Formula; Symmetry; Case; Method; Remark; Result
ZnBi2F12; P-1; -; r²SCAN+rVV10; -; "exfoliation energy 20.8 meV/Å²; energy cost per atom of exfoliating a layer 34 meV/atom; monolayer ionization energy 10.85 eV; monolayer electron affinity 7.80 eV"
CoBrF; C2/m; -; HSE06; -; computed monolayer bandgap Eg 3.70 eV
MnSn5Se6; C2/m; (001) surface, ending in half a plane of Sn over Se, from the bulk band edges; r²SCAN+rVV10; -; electron affinity (EA) 3.76 eV
A15 Mo3Sn; Pm-3n; (100) surface, ending in half a plane of Mo over Mo2Sn; r²SCAN; -; electron work function 4.26 eV
Sr3AsN; Pnma; (121) slab, terminated by 4 Sr, with Sr beneath; r²SCAN+rVV10; The ionisation energy lies outside the usual range, so it may be wrong; "depth of empty surface states below the conduction band minimum 0.76 eV; average surface stress (fxx + fyy)/2 (positive in tension) 0.8 N/m"
Ba8Al10O5(BO3)12; P-1; O vacancy, site 2i at 0.32 0.29 0.09; HSE06; -; "charge-state transition level (2+/0) referenced to the VBM 3.02 eV; charge-state transition level (2+/0) under the CBM 3.23 eV; acceptor ionization energy (0/-) 6.10 eV; charge-state transition level (0/-) under the CBM 0.15 eV"
PtCu2Er2Ba3O10; C2/m; (11-1) slab, O-terminated, with BaCu beneath; r²SCAN; 4f moments left out; local magnetic moment of the topmost Cu atoms 0.52 Bohr magnetons
Cu2ZrTe2S; C2/m; (20-1) surface, ending in TeS over Zr; r²SCAN; -; computed energy gap at the surface 0.38 eV